First-principles data

crystal, symmetry, theory, interband ε_2 at 0.5 eV, interband ε_2 at 0.75 eV, interband ε_2 at 1 eV, interband ε_2 at 1.25 eV, interband ε_2 at 1.5 eV, interband ε_2 at 2 eV
Ti2Ga2Al, P4/m, r2SCAN, 51, 33, 31, 26, 23, 21